## ZnO (zinc oxide), Bi_{Zn} defect, charge +2, spin 1/2, about C3v symmetry, nucleus: Zn with 4 O at 1.92 to 2.05 Å, 2.05 Å from the atom with the most spin, mean of 6 alike
PBEsol on HSE06 geometries results
remark: another electronic state than HSE06's; not a gapped ground state in this method
quadrupole coupling eQVzz/h of ⁶⁷Zn: 17.9 MHz
net spin on the atom (in its Voronoi cell): 0.003 electrons

## β-gallium oxide [C2/m], Zn_{Ga}–Si_{Ga} complex, charge +1, spin 1/2, on the Ga site with 4 O at a mean 1.84 Å and the Ga site with 4 O at a mean 1.84 Å, about C1 symmetry, nucleus: Zn with 4 O at 1.88 to 2.02 Å, part of the defect, 2.02 Å from the atom with the most spin
HSE06 hybrid DFT results
quadrupole coupling eQVzz/h of ⁶⁷Zn: -27.2 MHz
field-gradient asymmetry η: 0.80
net spin on the atom (in its Voronoi cell): 0.002 electrons
net s spin on the atom (in its PAW sphere): -0.003 electrons
net p spin on the atom (in its PAW sphere): -0.005 electrons
net d spin on the atom (in its PAW sphere): 0.010 electrons

## AlN (aluminum nitride), Zn_{Al}–Be_{Al} complex, charge -1, spin 1/2, about Cs symmetry, nucleus: Zn with 4 N at 1.96 to 2.24 Å, part of the defect, 2.24 Å from the atom with the most spin
HSE06 hybrid DFT results
quadrupole coupling eQVzz/h of ⁶⁷Zn: 50.5 MHz
field-gradient asymmetry η: 0.11
net spin on the atom (in its Voronoi cell): 0.049 electrons
net s spin on the atom (in its PAW sphere): -0.010 electrons
net p spin on the atom (in its PAW sphere): 0.022 electrons
net d spin on the atom (in its PAW sphere): 0.034 electrons

## alpha-Al2O3 [R-3c], Zn on Al's site next to Zn on Al's site, charge 0, spin 1, about Ci symmetry, nucleus: Zn with 6 O at 1.91 to 2.16 Å, part of the defect, 1.98 Å from the atom with the most spin, mean of 2 alike
PBEsol on HSE06 geometries results
remark: HSE06, which gave the structure, may spread the hole too far; the sign means little, as η is near 1
quadrupole coupling eQVzz/h of ⁶⁷Zn: -8.19 MHz